First-principles data

According to MACE-MPA-0 (machine-learned potential), ilmenite-type MgGeO3 [R-3] has an enthalpy of formation of -2.29 eV per atom. In experiments on MgGeO3 (phase not stated), the formation enthalpy is -1208.3 kJ/mol (298 K).

According to PBEsol, Nb2CN [P-3m1, No. 164] has an enthalpy of formation of -0.98 eV per atom.

At the vdW-DF-C09 level, InVSe4 [Pmn21, No. 31] (remark: doubtful: it includes the strain energy of another functional's geometry) shows an enthalpy of formation of -0.47 eV per atom.

At the PW91 level, ScGaN2 [Pmmn, No. 59] (remark: doubtful: it includes the strain energy of another functional's geometry) shows an enthalpy of formation of -0.97 eV per atom.

At the PBEsol level, Sn5Si3 [P-43m, No. 215] shows an enthalpy of formation of 0.16 eV per atom.

According to PET-MAD-S 1.6 (machine-learned potential), Li3Mg5 [Im-3m, No. 229] has an enthalpy of formation of -0.04 eV per atom.

At the LDA level, TiTaRuCo [P4mm, No. 99] (remark: doubtful: it includes the strain energy of another functional's geometry) shows an enthalpy of formation of -0.39 eV per atom.

At the PET-OMat-S (machine-learned potential) level, titanium monoaluminide [P-6m2, No. 187] shows an enthalpy of formation of -0.26 eV per atom. Experiment gives TiAl (P4/mmm) a formation enthalpy of -75 kJ/mol.